Calculations on Hf2OsAl3 [#194] with AM05 yield a density of states within about 0.4 eV of the Fermi energy of 0.643 states/eV per atom.
Calculations on MnNiSi4 [#123] with WC (remark: doubtful: it includes the strain energy of another functional's geometry) yield a formation enthalpy of -0.32 eV/atom.
Calculations on Nb2PtLi3 [#25] with GGA-PBEsol yield a formation enthalpy of 0.15 eV/atom.
With HSE06+D3, we obtain for C12H10Cl2HgN2O4 [P-1] (-4.5% biaxial strain in the (001) plane) a me* of 4.33 m0.
Calculations on ordered Sc0.4In0.2Al0.4N [#2] with GGA-PBEsol yield a V/N of 10.4 Å³/atom.
Calculations on C6H2Br2N2O [#19] (at 1 GPa) with SOGGA11 (remark: doubtful) yield a directional harmonic mean hole mass ⟨1/mh*⟩⁻¹ of 6.858 m0.
Calculations on LaCu4Sn2 [#140] with PET-OMat-S (machine-learned potential) (remark: without LO-TO splitting) yield an ω_max(Γ) of 228 1/cm.
Calculations on SrMg5Ga2 [Immm] with GGA-PBEsol yield a density of states within about 0.2 eV of the Fermi energy of 0.393 states/eV per atom.